1. Σ99 (7 7 10)[1-10] symmetric tilt grain boundary in bcc Mo: r2SCAN (remark: this method missed its lab check) GBE 1.952 J/m2, areal excess volume 0.20 Å